Computed values

HSE03 run on MgAgScTe3 [Cm] finished: theoretical minimum direct band gap = 2.080 eV, hole effective mass mh* harmonically averaged over directions = 0.885 mₑ, Voigt–Reuss–Hill shear modulus = 8.94 GPa, VRH Young's modulus = 24.85 GPa, Poisson's ratio (Hill) = 0.390, longitudinal acoustic velocity (polycrystalline average) = 3.307 km/s
SCAN run on Ag4P2Sr [R-3m] finished: D(E) averaged from about 0.2 eV below to about 0.2 eV above EF = 0.079 states/eV per atom
GFN1-xTB (tight binding) run on Ga5InP5Sb [P3m1], under biaxial strain of +2.4% in the (0001) plane, other dimensions fixed (remark: without LO-TO splitting) finished: top zone-centre optical mode = 346 cm⁻¹
DFT (LDA) run on Nb3VP4 [P3m1] finished: enthalpy of formation = -0.86 eV per atom
DFT-r2SCAN run on Pd4Se [P-42_1c], [001] axis strained uniaxially by +3.6% (remark: without LO-TO splitting) finished: top zone-centre optical mode = 220 cm⁻¹
DFT-PBEsol run on CuScSe2 [I-42d] finished: single-crystal elastic constant C33 = 78.75 GPa, single-crystal elastic constant C44 = 10.63 GPa, Poisson's ratio (Hill) = 0.437, longitudinal acoustic velocity (polycrystalline average) = 4.057 km/s, polycrystalline shear wave velocity = 1.356 km/s, Debye temperature (elastic) = 160.3 K
DFT-PBEsol run on C15b Laves phase Cu4MgSn finished: enthalpy of formation = -0.15 eV per atom
PBEsol+SOC run on CeCo2P2 [I4/mmm] finished: net spin moment = 0.24 μB per atom
DFT-r2SCAN run on chalcopyrite MgP2Si, [001] axis strained uniaxially by -2.25% finished: E_strain = 1.332 meV/atom, uniaxial stress σ (positive in tension) = -0.864 GPa
DFT-r2SCAN run on AlAs2Ga3P2 [P3m1], at 4 GPa finished: cell parameter a = 3.862 angstrom, cell parameter along the c axis = 12.75 angstrom, mass per unit volume = 4.516 g/cm3, average nearest-neighbor distance = 2.361 angstrom, average of the 4 shortest interatomic distances from the Al site = 2.371 angstrom
DFT-r2SCAN run on AgLa2LiO2Se2 [P-4m2] finished: minimum optical phonon frequency ω_min at the Γ point (imaginary modes negative) = 53.42 cm⁻¹, direction-averaged optical dielectric constant = 5.971, n_avg (long-wavelength limit, mean over directions) = 2.443
rVV10 run on BiIn2LaTe6 [Cm] finished: enthalpy of formation = -0.50 eV per atom